Calculations on C40 tantalum disilicide with HSE06 hybrid DFT yield a lowest q = 0 optical phonon frequency ν_opt (minus sign if imaginary) of 111.0 1/cm.
With r²SCAN+D4, we obtain for BeHgZnS3 (Imm2) (-0.75% biaxial strain in the (100) plane) a lowest q = 0 optical phonon frequency ν_opt (minus sign if imaginary) of 32.00 1/cm, an average high-frequency dielectric constant of 6.250 and a zero-frequency electronic refractive index (directional average) of 2.500.